First-principles data

AlBGaInSb4 (I-4) | GGA-PBEsol | bulk modulus K: 59 GPa
La2NiRh3 (R-3m) | HSE06 hybrid DFT | bulk modulus K: 138 GPa
Mg3Ag2Zn (Cmmm) | GGA-PBEsol | bulk modulus K: 67 GPa
CdSrZn (P4/nmm) | HSE06 hybrid DFT | bulk modulus K: 31 GPa
CuAuAl2S4 (I-4) | GGA-PBEsol | bulk modulus K: 88 GPa
C6Ta3TiV2 (P4mm) | GGA-PBEsol | bulk modulus K: 320 GPa
AlGaPd (F-43m) | GGA-PBEsol | bulk modulus K: 118 GPa
Cs2KOCl (P4/mmm) | SevenNet-l3i5 (machine-learned potential) | bulk modulus K: 15 GPa